Relaxed structures from a DFT study of AlH3Br adsorbed on Al-terminated D023-ZrAl3(110)

They can include metastable forms and reference structures, such as a clean host or a free molecule. Learned potentials proposed many of the starting structures, and made any amorphous part.

A slab (Al67BrH3Zr18), relaxed in rev-vdW-DF2 with the first 48 atoms held:
89
Lattice="12.1265 0 0 -0.2084 12.1247 0 0 0 25" pbc="T T F"
Al 6.063 0 6
Al 0.993 1.01 6
Al 8.05 2.021 6
Al 2.979 3.031 6
Al 10.036 4.042 6
Al 4.966 5.052 6
Al -0.104 6.062 6
Al 6.952 7.073 6
Al 1.882 8.083 6
Al 8.938 9.094 6
Al 3.869 10.104 6
Al 10.925 11.114 6
Al 3.529 0.505 7.417
Zr 10.662 1.439 7.417
Zr 5.437 2.602 7.417
Al 0.444 3.537 7.417
Al 7.502 4.546 7.417
Zr 2.508 5.481 7.417
Zr 9.41 6.644 7.417
Al 4.416 7.579 7.417
Al 11.474 8.588 7.417
Zr 6.481 9.523 7.417
Zr 1.256 10.685 7.417
Al 8.389 11.62 7.417
Al 6.063 0 8.834
Al 0.993 1.01 8.834
Al 8.05 2.021 8.834
Al 2.979 3.031 8.834
Al 10.036 4.042 8.834
Al 4.966 5.052 8.834
Al -0.104 6.062 8.834
Al 6.952 7.073 8.834
Al 1.882 8.083 8.834
Al 8.938 9.094 8.834
Al 3.869 10.104 8.834
Al 10.925 11.114 8.834
Zr 3.451 0.581 10.25
Al 10.584 1.516 10.25
Al 5.515 2.525 10.25
Zr 0.522 3.46 10.25
Zr 7.423 4.623 10.25
Al 2.43 5.558 10.25
Al 9.488 6.567 10.25
Zr 4.495 7.502 10.25
Zr 11.396 8.665 10.25
Al 6.403 9.599 10.25
Al 1.334 10.608 10.25
Zr 8.467 11.543 10.25
Al 6.067 -0.001 11.586
Al 8.046 2.016 11.585
Al 10.032 4.038 11.578
Al -0.101 6.064 11.594
Al 1.871 8.081 11.6
Al 3.871 10.099 11.583
Al 1.008 1.022 11.72
Al 2.956 3.026 11.722
Al 4.976 5.071 11.727
Al 6.938 7.065 11.711
Al 8.958 9.107 11.718
Al 10.914 11.099 11.721
Zr 9.405 6.631 13.034
Zr 6.496 9.541 13.043
Zr 1.273 10.678 13.043
Zr 10.648 1.439 13.051
Zr 5.416 2.611 13.07
Zr 2.502 5.505 13.124
Al 7.479 4.587 13.319
Al 4.468 7.596 13.293
Al 3.47 0.542 13.372
Al 0.505 3.461 13.437
Al 11.457 8.611 13.417
Al 8.466 11.549 13.433
Al 6.075 0.009 14.242
Al 8.036 2.008 14.245
Al 10.001 4.01 14.228
Al 3.9 10.156 14.238
Al 11.88 6.017 14.319
Al 1.946 8.197 14.352
Al 0.998 0.992 14.546
Al 6.923 7.05 14.533
Al 8.968 9.082 14.545
Al 10.932 11.085 14.545
Al 2.994 2.926 14.567
Al 5.081 5.025 14.553
H 3.321 5.633 14.93
Al 1.797 6.005 15.904
H 0.078 6.084 16.063
H 2.005 7.704 16.106
Br 2.51 4.744 17.699

A slab (Al67BrH3Zr18), relaxed in rev-vdW-DF2 with the first 48 atoms held:
89
Lattice="12.1265 0 0 -0.2084 12.1247 0 0 0 25" pbc="T T F"
Al 6.063 0 6
Al 0.993 1.01 6
Al 8.05 2.021 6
Al 2.979 3.031 6
Al 10.036 4.042 6
Al 4.966 5.052 6
Al -0.104 6.062 6
Al 6.952 7.073 6
Al 1.882 8.083 6
Al 8.938 9.094 6
Al 3.869 10.104 6
Al 10.925 11.114 6
Al 3.529 0.505 7.417
Zr 10.662 1.439 7.417
Zr 5.437 2.602 7.417
Al 0.444 3.537 7.417
Al 7.502 4.546 7.417
Zr 2.508 5.481 7.417
Zr 9.41 6.644 7.417
Al 4.416 7.579 7.417
Al 11.474 8.588 7.417
Zr 6.481 9.523 7.417
Zr 1.256 10.685 7.417
Al 8.389 11.62 7.417
Al 6.063 0 8.834
Al 0.993 1.01 8.834
Al 8.05 2.021 8.834
Al 2.979 3.031 8.834
Al 10.036 4.042 8.834
Al 4.966 5.052 8.834
Al -0.104 6.062 8.834
Al 6.952 7.073 8.834
Al 1.882 8.083 8.834
Al 8.938 9.094 8.834
Al 3.869 10.104 8.834
Al 10.925 11.114 8.834
Zr 3.451 0.581 10.25
Al 10.584 1.516 10.25
Al 5.515 2.525 10.25
Zr 0.522 3.46 10.25
Zr 7.423 4.623 10.25
Al 2.43 5.558 10.25
Al 9.488 6.567 10.25
Zr 4.495 7.502 10.25
Zr 11.396 8.665 10.25
Al 6.403 9.599 10.25
Al 1.334 10.608 10.25
Zr 8.467 11.543 10.25
Al 6.064 0.014 11.586
Al 8.039 2.02 11.587
Al 10.033 4.039 11.575
Al 12.021 6.06 11.605
Al 1.885 8.085 11.623
Al 3.866 10.11 11.578
Al 0.993 1.004 11.696
Al 2.963 3.008 11.718
Al 4.988 5.059 11.695
Al 6.96 7.074 11.692
Al 8.965 9.103 11.725
Al 10.915 11.087 11.725
Zr 2.514 5.492 12.938
Zr 10.632 1.43 13.032
Zr 6.485 9.553 13.033
Zr 5.403 2.634 13.107
Zr 9.433 6.62 13.062
Zr 1.274 10.674 13.066
Al 0.499 3.47 13.288
Al 4.485 7.531 13.319
Al 8.457 11.551 13.428
Al 3.436 0.6 13.492
Al 7.41 4.633 13.478
Al 11.493 8.57 13.48
Al 6.056 0.02 14.241
Al 8.026 2.021 14.239
Al 10.015 4.01 14.218
Al 3.89 10.116 14.223
Al -0.092 5.949 14.366
Al 1.974 8.058 14.398
Al 0.949 1.02 14.493
Al 6.961 7.119 14.477
Al 8.975 9.094 14.535
Al 10.923 11.076 14.537
Al 4.919 5.102 14.607
Al 2.893 3.121 14.681
Al 2.248 5.636 15.745
H 2.108 7.455 16.034
H 0.524 5.665 16.078
H 2.321 3.818 16.191
Br 4.388 5.75 17.082

A slab (Al67BrH3Zr18), relaxed in rev-vdW-DF2 with the first 48 atoms held:
89
Lattice="12.1265 0 0 -0.2084 12.1247 0 0 0 25" pbc="T T F"
Al 6.063 0 6
Al 0.993 1.01 6
Al 8.05 2.021 6
Al 2.979 3.031 6
Al 10.036 4.042 6
Al 4.966 5.052 6
Al -0.104 6.062 6
Al 6.952 7.073 6
Al 1.882 8.083 6
Al 8.938 9.094 6
Al 3.869 10.104 6
Al 10.925 11.114 6
Al 3.529 0.505 7.417
Zr 10.662 1.439 7.417
Zr 5.437 2.602 7.417
Al 0.444 3.537 7.417
Al 7.502 4.546 7.417
Zr 2.508 5.481 7.417
Zr 9.41 6.644 7.417
Al 4.416 7.579 7.417
Al 11.474 8.588 7.417
Zr 6.481 9.523 7.417
Zr 1.256 10.685 7.417
Al 8.389 11.62 7.417
Al 6.063 0 8.834
Al 0.993 1.01 8.834
Al 8.05 2.021 8.834
Al 2.979 3.031 8.834
Al 10.036 4.042 8.834
Al 4.966 5.052 8.834
Al -0.104 6.062 8.834
Al 6.952 7.073 8.834
Al 1.882 8.083 8.834
Al 8.938 9.094 8.834
Al 3.869 10.104 8.834
Al 10.925 11.114 8.834
Zr 3.451 0.581 10.25
Al 10.584 1.516 10.25
Al 5.515 2.525 10.25
Zr 0.522 3.46 10.25
Zr 7.423 4.623 10.25
Al 2.43 5.558 10.25
Al 9.488 6.567 10.25
Zr 4.495 7.502 10.25
Zr 11.396 8.665 10.25
Al 6.403 9.599 10.25
Al 1.334 10.608 10.25
Zr 8.467 11.543 10.25
Al 8.05 2.026 11.572
Al 10.039 4.05 11.586
Al 12.02 6.058 11.589
Al 1.889 8.082 11.589
Al 3.869 10.113 11.575
Al 5.86 12.119 11.609
Al 1.01 1.028 11.721
Al 2.97 3.012 11.723
Al 4.973 5.054 11.713
Al 6.94 7.048 11.725
Al 8.949 9.112 11.721
Al 10.924 11.112 11.706
Zr 10.657 1.466 13.043
Zr 2.485 5.474 13.043
Zr 5.455 2.581 13.053
Zr 9.398 6.672 13.096
Zr 6.451 9.502 13.07
Zr 1.271 10.678 13.051
Al 7.47 4.548 13.304
Al 4.425 7.492 13.3
Al 8.45 11.559 13.337
Al 0.512 3.472 13.421
Al 11.432 8.664 13.43
Al 3.484 0.547 13.461
Al 8.077 2.039 14.223
Al 10.05 4.065 14.247
Al 3.833 10.073 14.242
Al -0.104 6.065 14.25
Al 1.873 8.073 14.252
Al 6.097 0.062 14.361
Al 1.001 1.02 14.548
Al 2.983 3.024 14.55
Al 4.988 5.059 14.529
Al 10.928 11.136 14.511
Al 6.992 6.91 14.551
Al 8.998 9.13 14.678
H 6.307 8.611 14.83
Al 6.606 10.13 15.864
H 6.393 11.833 16.071
H 8.246 9.661 16.246
Br 5.253 9.268 17.536

A slab (Al67BrH3Zr18), relaxed in rev-vdW-DF2 with the first 48 atoms held:
89
Lattice="12.1265 0 0 -0.2084 12.1247 0 0 0 25" pbc="T T F"
Al 6.063 0 6
Al 0.993 1.01 6
Al 8.05 2.021 6
Al 2.979 3.031 6
Al 10.036 4.042 6
Al 4.966 5.052 6
Al -0.104 6.062 6
Al 6.952 7.073 6
Al 1.882 8.083 6
Al 8.938 9.094 6
Al 3.869 10.104 6
Al 10.925 11.114 6
Al 3.529 0.505 7.417
Zr 10.662 1.439 7.417
Zr 5.437 2.602 7.417
Al 0.444 3.537 7.417
Al 7.502 4.546 7.417
Zr 2.508 5.481 7.417
Zr 9.41 6.644 7.417
Al 4.416 7.579 7.417
Al 11.474 8.588 7.417
Zr 6.481 9.523 7.417
Zr 1.256 10.685 7.417
Al 8.389 11.62 7.417
Al 6.063 0 8.834
Al 0.993 1.01 8.834
Al 8.05 2.021 8.834
Al 2.979 3.031 8.834
Al 10.036 4.042 8.834
Al 4.966 5.052 8.834
Al -0.104 6.062 8.834
Al 6.952 7.073 8.834
Al 1.882 8.083 8.834
Al 8.938 9.094 8.834
Al 3.869 10.104 8.834
Al 10.925 11.114 8.834
Zr 3.451 0.581 10.25
Al 10.584 1.516 10.25
Al 5.515 2.525 10.25
Zr 0.522 3.46 10.25
Zr 7.423 4.623 10.25
Al 2.43 5.558 10.25
Al 9.488 6.567 10.25
Zr 4.495 7.502 10.25
Zr 11.396 8.665 10.25
Al 6.403 9.599 10.25
Al 1.334 10.608 10.25
Zr 8.467 11.543 10.25
Al 8.046 2.033 11.589
Al 10.051 4.051 11.554
Al 12.019 6.048 11.612
Al 1.877 8.08 11.572
Al 3.872 10.107 11.583
Al 5.85 12.122 11.585
Al 1.01 1.03 11.718
Al 2.955 3.019 11.723
Al 4.974 5.063 11.712
Al 6.942 7.058 11.724
Al 8.957 9.099 11.719
Al 10.927 11.108 11.694
Zr 10.65 1.444 13.045
Zr 5.422 2.58 13.042
Zr 2.503 5.503 13.043
Zr 1.277 10.69 13.04
Zr 9.416 6.603 13.132
Zr 6.481 9.525 13.061
Al 3.456 0.574 13.415
Al 0.463 3.539 13.428
Al 7.365 4.603 13.355
Al 4.472 7.527 13.369
Al 11.419 8.657 13.383
Al 8.449 11.573 13.408
Al 7.998 2.003 14.244
Al 9.942 3.917 14.162
Al 1.946 8.124 14.214
Al 3.887 10.114 14.235
Al 5.845 12.118 14.242
Al 0.04 6.168 14.358
Al 1.002 1.042 14.541
Al 2.945 3.037 14.544
Al 4.945 5.061 14.526
Al 6.878 7.077 14.521
Al 10.95 11.134 14.487
Al 8.926 9.16 14.626
H 9.865 5.652 14.832
Al 9.358 7.005 16.069
H 9.266 8.756 16.298
Br 11.655 6.504 16.879
H 8.355 6.418 17.163

A slab (Al67BrH3Zr18), relaxed in rev-vdW-DF2 with the first 48 atoms held:
89
Lattice="12.1265 0 0 -0.2084 12.1247 0 0 0 25" pbc="T T F"
Al 6.063 0 6
Al 0.993 1.01 6
Al 8.05 2.021 6
Al 2.979 3.031 6
Al 10.036 4.042 6
Al 4.966 5.052 6
Al -0.104 6.062 6
Al 6.952 7.073 6
Al 1.882 8.083 6
Al 8.938 9.094 6
Al 3.869 10.104 6
Al 10.925 11.114 6
Al 3.529 0.505 7.417
Zr 10.662 1.439 7.417
Zr 5.437 2.602 7.417
Al 0.444 3.537 7.417
Al 7.502 4.546 7.417
Zr 2.508 5.481 7.417
Zr 9.41 6.644 7.417
Al 4.416 7.579 7.417
Al 11.474 8.588 7.417
Zr 6.481 9.523 7.417
Zr 1.256 10.685 7.417
Al 8.389 11.62 7.417
Al 6.063 0 8.834
Al 0.993 1.01 8.834
Al 8.05 2.021 8.834
Al 2.979 3.031 8.834
Al 10.036 4.042 8.834
Al 4.966 5.052 8.834
Al -0.104 6.062 8.834
Al 6.952 7.073 8.834
Al 1.882 8.083 8.834
Al 8.938 9.094 8.834
Al 3.869 10.104 8.834
Al 10.925 11.114 8.834
Zr 3.451 0.581 10.25
Al 10.584 1.516 10.25
Al 5.515 2.525 10.25
Zr 0.522 3.46 10.25
Zr 7.423 4.623 10.25
Al 2.43 5.558 10.25
Al 9.488 6.567 10.25
Zr 4.495 7.502 10.25
Zr 11.396 8.665 10.25
Al 6.403 9.599 10.25
Al 1.334 10.608 10.25
Zr 8.467 11.543 10.25
Al 8.051 2.016 11.575
Al 10.034 4.042 11.589
Al -0.103 6.066 11.588
Al 1.879 8.079 11.588
Al 3.866 10.1 11.582
Al 5.855 12.122 11.575
Al 0.974 1.008 11.685
Al 2.963 3.022 11.723
Al 4.975 5.06 11.716
Al 6.95 7.071 11.702
Al 8.958 9.109 11.723
Al 10.909 11.095 11.724
Zr 10.646 1.453 13.046
Zr 9.43 6.638 13.043
Zr 6.47 9.554 13.048
Zr 1.262 10.66 13.046
Zr 5.432 2.57 13.096
Zr 2.511 5.483 13.073
Al 3.364 0.573 13.258
Al 0.463 3.495 13.388
Al 7.417 4.636 13.391
Al 4.467 7.561 13.39
Al 11.414 8.648 13.402
Al 8.501 11.549 13.413
Al 8.072 2.038 14.233
Al 10.019 4.05 14.245
Al -0.097 6.071 14.248
Al 3.863 10.12 14.24
Al 5.962 12.077 14.233
Al 1.883 8.075 14.251
H 4.736 1.21 14.421
Al 0.974 1.016 14.498
Al 6.966 7.104 14.489
Al 4.936 5.164 14.612
Al 8.96 9.098 14.551
Al 10.933 11.098 14.555
Al 2.853 3.098 14.654
Al 5.227 2.93 15.92
H 3.496 2.811 16.278
H 5.151 4.646 16.299
Br 6.362 1.782 17.575
